Simulation summary

Calculations on the gas-phase protolysis IrF6 + CH3SH → Ir(CH3S)F5 + HF with transition-state theory with Eckart tunneling on PBE0-D3(BJ)//ωB97X-D3(BJ) (remark: the same calculation in ωB97M-V missed its lab check on rates; one step's saddle wasn't found in DFT; needs a change of spin, so may be far slower; strong spin-orbit coupling is left out) yield a log10 k$_{inf}$ (quartet channel, T = 100 °C, k$_{inf}$ in cm3 molecule-1 s-1) of -16.0, a log10 k$_{inf}$ (quartet channel, T = 200 °C, k$_{inf}$ in cm3 molecule-1 s-1) of -15.2, a log10 k$_{inf}$ (quartet channel, T = 300 °C, k$_{inf}$ in cm3 molecule-1 s-1) of -14.7 and a log10 k$_{inf}$ (quartet channel, T = 400 °C, k$_{inf}$ in cm3 molecule-1 s-1) of -14.3.